Computed values

r2SCAN+rVV10 shifted to the HSE06 gap gives monoclinic scandium protactinium telluride ScPaTe$_{4}$ (P2/m) a calculated absorption onset relative to the band gap of 0.31 eV, a direct optical absorption onset E$_{onset}$ at 10 μm⁻¹ of 2.10 eV, a coefficient of direct absorption for 589 nm light of 10 per μm and a limiting efficiency of a 0.5-micrometre-thick solar cell based on the direct absorption spectrum of 22.0 %.
r2SCAN+U shifted to the HSE06 gap predicts that orthorhombic strontium cobalt iron oxide Sr$_{4}$CoFeO$_{8}$ (Cmmm) has a calculated absorption onset relative to the band gap of 0.12 eV, a direct optical absorption onset E$_{onset}$ at 10 μm⁻¹ of 1.57 eV, a coefficient of direct absorption for 589 nm light of 27 per μm and a limiting efficiency of a 0.5-micrometre-thick solar cell based on the direct absorption spectrum of 29.7 %.
r2SCAN shifted to the HSE06 gap gives monoclinic strontium silver bismuth oxide Sr$_{2}$AgBiO$_{6}$ (P2$_{1}$/c) a calculated absorption onset relative to the band gap of 0.21 eV, a direct optical absorption onset E$_{onset}$ at 10 μm⁻¹ of 2.91 eV, a coefficient of direct absorption for 589 nm light of 0.00 per μm and a limiting efficiency of a 0.5-micrometre-thick solar cell based on the direct absorption spectrum of 9.5 %.
r2SCAN+rVV10 shifted to the HSE06 gap gives triclinic C$_{12}$H$_{8}$BrCuN$_{2}$ (P$\bar{1}$) a calculated absorption onset relative to the band gap of 0.03 eV, a direct optical absorption onset E$_{onset}$ at 10 μm⁻¹ of 2.71 eV, a coefficient of direct absorption for 589 nm light of 0.00 per μm and a limiting efficiency of a 0.5-micrometre-thick solar cell based on the direct absorption spectrum of 15.9 %.
r2SCAN shifted to the HSE06 gap gives monoclinic silver aluminum fluoride Ag$_{5}$Al$_{2}$F$_{12}$ (C2/m) a calculated absorption onset relative to the band gap of 0.05 eV, a direct optical absorption onset E$_{onset}$ at 10 μm⁻¹ of 2.07 eV and a limiting efficiency of a 0.5-micrometre-thick solar cell based on the direct absorption spectrum of 19.3 %.
r2SCAN shifted to the HSE06 gap gives monoclinic AgCuP$_{2}$S$_{6}$ (C2/c) a calculated absorption onset relative to the band gap of 0.05 eV, a direct optical absorption onset E$_{onset}$ at 10 μm⁻¹ of 2.97 eV, a coefficient of direct absorption for 589 nm light of 0.00 per μm and a limiting efficiency of a 0.5-micrometre-thick solar cell based on the direct absorption spectrum of 8.5 %.
r2SCAN shifted to the HSE06 gap gives tetragonal cerium thorium sulfide CeThS$_{4}$ (P4/mmm) a calculated absorption onset relative to the band gap of 0.42 eV, a direct optical absorption onset E$_{onset}$ at 10 μm⁻¹ of 2.13 eV, a coefficient of direct absorption for 589 nm light of 6.1 per μm and a limiting efficiency of a 0.5-micrometre-thick solar cell based on the direct absorption spectrum of 17.2 %.
r2SCAN+rVV10 shifted to the HSE06 gap predicts that monoclinic rubidium lead plutonium bromide Rb$_{2}$PbPuBr$_{8}$ (P2/m) has a calculated absorption onset relative to the band gap of 0.28 eV, a direct optical absorption onset E$_{onset}$ at 10 μm⁻¹ of 4.20 eV, a coefficient of direct absorption for 589 nm light of 2.0 per μm and a limiting efficiency of a 0.5-micrometre-thick solar cell based on the direct absorption spectrum of 25.1 %.
r2SCAN+U+rVV10 shifted to the HSE06 gap gives trigonal cesium lithium manganese chloride CsLiMnCl$_{6}$ (P312) a calculated absorption onset relative to the band gap of 0.13 eV, a direct optical absorption onset E$_{onset}$ at 10 μm⁻¹ of 2.55 eV, a coefficient of direct absorption for 589 nm light of 0.00 per μm and a limiting efficiency of a 0.5-micrometre-thick solar cell based on the direct absorption spectrum of 13.4 %.
r2SCAN+rVV10 shifted to the HSE06 gap predicts that Ra2US4 (Pbam) has a calculated absorption onset relative to the band gap of 0.14 eV, a direct optical absorption onset E$_{onset}$ at 10 μm⁻¹ of 3.40 eV, a coefficient of direct absorption for 589 nm light of 0.00 per μm and a limiting efficiency of a 0.5-micrometre-thick solar cell based on the direct absorption spectrum of 8.3 %.
r2SCAN shifted to the HSE06 gap+SOC predicts that tetragonal barium calcium bismuth arsenide BaCa$_{2}$BiAs (P4mm) has a calculated absorption onset relative to the band gap of 0.13 eV, a direct optical absorption onset E$_{onset}$ at 10 μm⁻¹ of 2.08 eV, a coefficient of direct absorption for 589 nm light of 12 per μm and a limiting efficiency of a 0.5-micrometre-thick solar cell based on the direct absorption spectrum of 28.1 %.
r2SCAN+rVV10 shifted to the HSE06 gap gives hexagonal K$_{3}$TeS$_{2}$ (P$\bar{6}$2m) a calculated absorption onset relative to the band gap of 1.56 eV, a direct optical absorption onset E$_{onset}$ at 10 μm⁻¹ of 2.69 eV, a coefficient of direct absorption for 589 nm light of 0.089 per μm and a limiting efficiency of a 0.5-micrometre-thick solar cell based on the direct absorption spectrum of 4.4 %.
r2SCAN+U shifted to the HSE06 gap gives triclinic yttrium iron tungsten oxide YFeW$_{2}$O$_{8}$ (P$\bar{1}$) a calculated absorption onset relative to the band gap of 0.53 eV, a direct optical absorption onset E$_{onset}$ at 10 μm⁻¹ of 4.03 eV, a coefficient of direct absorption for 589 nm light of 2.1 per μm and a limiting efficiency of a 0.5-micrometre-thick solar cell based on the direct absorption spectrum of 17.7 %.
r2SCAN+rVV10 shifted to the HSE06 gap gives trigonal Cd$_{5}$Te$_{4}$Se (P3m1) a calculated absorption onset relative to the band gap of 0.21 eV, a direct optical absorption onset E$_{onset}$ at 10 μm⁻¹ of 2.96 eV, a coefficient of direct absorption for 589 nm light of 3.8 per μm and a limiting efficiency of a 0.5-micrometre-thick solar cell based on the direct absorption spectrum of 27.5 %.
r2SCAN+rVV10 shifted to the HSE06 gap predicts that tetragonal Ag$_{4}$IBr$_{3}$ (I$\bar{4}$2m) has a calculated absorption onset relative to the band gap of 0.02 eV, a direct optical absorption onset E$_{onset}$ at 10 μm⁻¹ of 4.09 eV, a coefficient of direct absorption for 589 nm light of 0.00 per μm and a limiting efficiency of a 0.5-micrometre-thick solar cell based on the direct absorption spectrum of 14.0 %.
r2SCAN shifted to the HSE06 gap gives CaMn2P2 (I4/mmm) a calculated absorption onset relative to the band gap of 0.46 eV, a direct optical absorption onset E$_{onset}$ at 10 μm⁻¹ of 1.36 eV, a coefficient of direct absorption for 589 nm light of 24 per μm and a limiting efficiency of a 0.5-micrometre-thick solar cell based on the direct absorption spectrum of 17.0 %.